Task: estimate the r²SCAN+rVV10 result for Zn-doped Al0.67Sc0.33N in the planar-constrained layered hexagonal phase (18.8% cation substitution, compensating vacancies at 6.25% of N sites) (cell and ions relaxed to zero stress, single Al23Sc16Zn9N45 SQS cell).
Answer: effective coordination number of Al 4.3, mean bond length of Al 1.957 Å, effective coordination number of Sc 4.7, mean bond length of Sc 2.117 Å, effective coordination number of Zn 3.9 and mean bond length of Zn 2.055 Å

Q: What does ωB97X-D3(BJ) give for the oxidative addition step Rh(acac)(CO) (g) + HCl (g) → RhH(acac)Cl(CO) (g) (acac: acetylacetonate)?
A: The reaction entropy at 298 K and 1 bar is -144.0 J/(mol K) and the zero-point contribution to the reaction enthalpy is 8.8 kJ/mol.

Task: estimate the rev-vdW-DF2 result for acetylacetone (enol) adsorbed on Mo(110), with half a layer of O in threefold hollows (2×1) (undissociated, 0.89 molecules/nm²) (remark: not checked against measurements; at best metastable, as a reacted form is lower in r2SCAN+rVV10).
Answer: adsorption energy (negative if bound) -1.06 eV

Q: What does rev-vdW-DF2 give for the decomposition step of surface-bound cyclic CH(CH3)CH2CH2CH2CH2 to cyclic C(CH3)CH2CH2CH2CH2 plus adsorbed H on Rh(211) (remark: this method missed its lab check)?
A: The activation barrier from the adsorbed reactant is 0.36 eV and the energy of the transition state relative to the gas-phase reactant is -0.48 eV.

Q: What does RPBE//r²SCAN+rVV10 give for the reaction HfCp(NMe2)3 → C11H22HfN3* + H* (by C-H scission, with the H going to the surface's N; HfCp(NMe2)3 = (cyclopentadienyl)tris(dimethylamido)hafnium) on pristine TiN(100) (supercell area of 1.16 nm²) (remark: r2SCAN+rVV10 missed its lab check on barriers; crowded by its periodic images)?
A: The activation barrier (from the adsorbed state) is 1.36 eV and the transition-state energy (relative to the separated reactants) is 3.04 eV.

Q: What does PBE0-D3(BJ)//ωB97X-D3(BJ) give for the gas-phase reaction Al(CH3)3 + Si(OH)3(Si(OH)3) → Al(Si(OH)3)(CH3)2 + Si(OH)3(CH3) (second reactant: a molecular model of an oxygen vacancy, which is an Si-Si bond; surface modeled: silica) (remark: not checked against measurements; another of the model's groups binds in the highest saddle, which may lie too low)?
A: The transition-state enthalpy at 298 K (relative to the separated reactants, singlet path, step 2 of 2) is 49.3 kJ/mol.

Task: estimate the rev-vdW-DF2 result for an ordered monolayer of the amine C8H19N (R-NH2 → RNH2*, R = octyl) on clean Cu(111) (remark: not checked against measurements; a small difference, which magnifies errors; at one density or more, not every molecule is bonded to the surface).
Answer: reaction energy per added molecule (on going from 4.55 to 5.21 per nm², negative if favourable) -1.1 eV

Q: What does ωB97M-V//ωB97X-D3(BJ) give for the gas-phase dissociative electron attachment e⁻ + Ta(NtBu)(NEtMe) → Ta(NtBu) + NEtMe⁻ (remark: not checked against measurements)?
A: The thermochemical threshold energy at 0 K is 3.09 eV.

Task: estimate the r²SCAN+rVV10//rev-vdW-DF2 result for Al(CH3CH(CH2)CH3)2(CH3CH(CH3)O) adsorbed on Al-terminated γ-TiAl(110) (remark: the same calculation in rev-vdW-DF2 missed its lab check on binding energies; some starts fell apart, so it may be short-lived; the slab's lower magnetic state isn't used).
Answer: harmonic free energy of adsorption at 10 Pa (200 °C) -0.70 eV, harmonic free energy of adsorption at 10 Pa (300 °C) -0.38 eV and harmonic free energy of adsorption at 10 Pa (400 °C) -0.06 eV

Q: What does ωB97M-V//ωB97X-D3(BJ) give for the gas-phase abstraction Ru(EtCp)(dmpd) + OH → Ru(cyclo[C(CH2CH2)CHCHCHCH])(dmpd) + H2O (dmpd: 2,4-dimethylpentadienyl)?
A: The Eckart tunneling factor at the highest transition state (100 °C) is 1, the Eckart tunneling factor at the highest transition state (200 °C) is 1, the Eckart tunneling factor at the highest transition state (300 °C) is 1 and the Eckart tunneling factor at the highest transition state (400 °C) is 1.

Q: What does binary-encounter-Bethe (BEB) theory on Hartree-Fock orbitals with an ωB97M-V threshold give for gaseous Rh(C5Me5)(CO) (name: carbonyl(pentamethylcyclopentadienyl)rhodium) (remark: not checked against measurements; Hartree-Fock's electronic state may differ from DFT's; a ground state's spin is unsure)?
A: The total electron-impact ionization cross section at 50 eV is 29.9 Å², the total electron-impact ionization cross section at 70 eV is 31.9 Å², the total electron-impact ionization cross section at 100 eV is 31.4 Å², the total electron-impact ionization cross section at 200 eV is 25.3 Å², the total electron-impact ionization cross section at 500 eV is 15.0 Å² and the total electron-impact ionization cross section at 1000 eV is 9.17 Å².

Q: What does rev-vdW-DF2//r²SCAN+rVV10 give for hydroxylated α-Al2O3(1-102) with 4.1 terminal OH and 4.1 bridging OH per nm², with HF adsorbed (coverage 0.82 per nm², reacted: split into F (on Al) and H (on O), 1 F-H bond opened) (remark: not checked against measurements)?
A: The reactive adsorption energy from the gas (negative if exothermic) is -2.34 eV.